formula, space group, theory, result
Ca2MgPt4Ga3, P-4m2, r2SCAN, unscreened plasma energy of free electrons 4.10 eV; least unscreened plasma energy over polarisations 3.87 eV; lowest plasmon 12.63 eV; plasmonic quality −ε1/ε2 at 633 nm 0.62; sunlight absorbed by an opaque piece 35 %; daylight through a 10 nm film 32 %
Li2ThSnS4, P2/m, r2SCAN shifted to the HSE06 gap, refractive index at long wavelengths 2.66; electronic permittivity 7.10; refractive index at 589 nm 2.93; birefringence at long wavelengths 0.274; birefringence at 589 nm 0.385; onset of direct absorption at 1 per μm 2.60 eV
C16H20MnN8O6, P-1, r2SCAN+rVV10, gap slope with pressure 59.7 meV/GPa; calculated gap slope with log volume -0.97 eV; calculated least direct gap slope with log volume -0.84 eV; log moment slope with log volume -0.03; hydrostatic bulk modulus 16.2 GPa
Zr2GaSi, Amm2, r2SCAN, interband ε2 (3 eV) 13; interband ε2 (5 eV) 8.9